- NiHo2Sb2 (space group P-4m2): r2SCAN meta-GGA volume 24 Å^3/atom
- CsPtPb4 (space group P4/nbm): DFT (PBE) volume 37 Å^3/atom